1. reaction Rh(EtCp)(chd)* → Rh(cyclo[C(CHCH3)CHCHCHCH])(chd)* + H* on Rh(111) precovered with 7.6 O per nm², 1.57 nm² cell, chd: 1,3-cyclohexadiene: harmonic transition-state theory on rev-vdW-DF2 (remark: this method missed its lab check on clean surfaces' barriers; the layer rearranges into a lower form than its reference; includes a transfer of charge that depends on the cell, and is probably overstated; the layer has a lower arrangement that the search missed; the barrier may be too high, as the path starts above the reactants' lowest state; counts from the reactant's rearranged layer; the top may be too high, as its layer is in a higher form than the reactant's; the search may have missed a lower arrangement of the layer; may be too fast, as any rise to the separated fragments isn't counted) log10 k_fwd (s⁻¹) at 200 °C 6.4, log10 k_fwd (s⁻¹) at 300 °C 7.3, log10 k_fwd (s⁻¹) at 400 °C 8.0
2. hydroxylated monoclinic ZrO2(001), with 7.5 bridging OH per nm², reaction O-H* + WF6 → O-WF5* + HF (first ligand exchange), 1.07 nm² cell: rev-vdW-DF2//r2SCAN+rVV10 (remark: not checked against measurements) ΔE_ads of the pre-reaction complex (negative when bound) -1.14 eV, energy of reaction ΔEr (reactants and products both separated) -1.03 eV, reaction energy from isolated reactants to adsorbed products (before desorption) -1.67 eV, ΔE_des (gaseous product) 0.64 eV